Computed values

r²SCAN gives Cu segregated at the Σ3 (112)[1-10] symmetric tilt grain boundary in fcc Rh (substituting for Rh 1.4 Å from the boundary plane, one solute atom per 0.71 nm²) (remark: this method missed its lab check) a segregation energy from a substitutional site in bulk Rh (negative if bound) of -0.15 eV.